First-principles data

According to DFT (PBEsol), WPtAg in #129 has a lowest zone-center optical phonon frequency (negative if imaginary) of 44.38 cm-1.